DFT results

According to HSE06 on r2SCAN geometries, a Ga atom (bonded to 4 O; 2.56 Å from the defect) at an O vacancy (charge +2; the missing O was bonded to 2 Ga and 1 Zn; nearest metals Ga at 2.0 Å, Ga at 2.3 Å, Ga at 2.6 Å, Zn at 2.7 Å and In at 3.4 Å) in amorphous 1:4:1 indium-gallium-zinc oxide (remark: such values missed their lab check; a learned potential made the glass; includes a lasting rearrangement of the glass) has a ⁷¹Ga NMR quadrupolar coupling parameter C_Q of -22.6 MHz.
According to LAK on r2SCAN geometries, a Ga atom (bonded to 4 O; 3.07 Å from the defect) at interstitial H (charge -1; as H on metal; nearest metals Ga at 1.5 Å, In at 2.0 Å, In at 2.8 Å, Ga at 3.1 Å and In at 3.5 Å) in a-InGaO (In:Ga = 1:1) (remark: such values missed their lab check; a learned potential made the glass; usually not the lowest form at this charge) has a ⁷¹Ga NMR quadrupolar coupling parameter C_Q of 14.8 MHz.
According to LAK on r2SCAN geometries, a Ga atom (bonded to 4 O at 1.84 to 1.92 Å) in a-GaZnO (Ga:Zn = 1:1) (undefected host, quenched structure no. 4) (remark: such values missed their lab check; a learned potential made the glass) has a ⁷¹Ga NMR quadrupolar coupling parameter C_Q of 15.0 MHz.
At the r2SCAN with semicore states level, a Ga atom (bonded to 4 O at 1.81 to 1.86 Å) (the 3rd highest in coupling of 3 such) in amorphous Ga-Zn oxide (Ga:Zn = 5:1) (defect-free, quenched sample 8) (remark: such values missed their lab check; a learned potential made the glass) shows a ⁷¹Ga NMR quadrupolar coupling parameter C_Q of -10.5 MHz.
At the r2SCAN with semicore states level, a Ga atom (bonded to 4 O at 1.83 to 1.87 Å) in a-InGaO (In:Ga = 1:2) (undefected host, quenched structure no. 5) (remark: such values missed their lab check; a learned potential made the glass) shows a ⁷¹Ga NMR quadrupolar coupling parameter C_Q of 28.0 MHz.
At the HSE06 on r2SCAN geometries level, a Ga atom (bonded to 5 O; to 6 O without the defect; 3.03 Å from the defect) at interstitial H (charge -1; as a hydroxyl; nearest metals Ga at 2.4 Å, Ga at 2.5 Å, Ga at 2.6 Å, Ga at 2.6 Å and Ga at 2.9 Å) in amorphous-phase Ga2O3 (remark: such values missed their lab check; a learned potential made the glass; metals trap two of the electrons; includes a lasting rearrangement of the glass) shows a ⁷¹Ga NMR quadrupolar coupling parameter C_Q of 21.4 MHz.
At the HSE06 on r2SCAN geometries level, a Ga atom (bonded to 4 O; 3.13 Å from the defect) at an O vacancy holding two H (charge +2; as one H on metal and a hydroxyl; the missing O was bonded to 1 Ga and 3 Zn; nearest metals Zn at 1.8 Å, Zn at 1.9 Å, Ga at 2.2 Å, Zn at 2.9 Å and Ga at 3.3 Å) in amorphous 1:3:2 indium-gallium-zinc oxide (remark: such values missed their lab check; a learned potential made the glass) shows a ⁷¹Ga NMR quadrupolar coupling parameter C_Q of -20.8 MHz.
At the r2SCAN with semicore states level, a Ga atom (bonded to 4 O at 1.81 to 1.94 Å) in amorphous 1:2:1 indium-gallium-zinc oxide (undefected host, quenched structure no. 5) (remark: such values missed their lab check; a learned potential made the glass) shows a ⁷¹Ga NMR quadrupolar coupling parameter C_Q of 27.1 MHz.
At the LAK on r2SCAN geometries level, a Ga atom (with a share of the trapped electrons; neighbours O at 1.84, 1.90 and 1.94 Å; nearest metal Ga at 2.42 Å; 1.64 Å from the defect) at an O vacancy (charge 0; the missing O was bonded to 3 Ga; nearest metals Ga at 1.5 Å, Ga at 1.6 Å, Ga at 2.3 Å, In at 3.5 Å and Ga at 3.7 Å) in a-InGaO (In:Ga = 1:5) (remark: such values missed their lab check; a learned potential made the glass) shows a ⁷¹Ga NMR quadrupolar coupling parameter C_Q of -21.2 MHz and a quadrupole asymmetry parameter η of 0.71.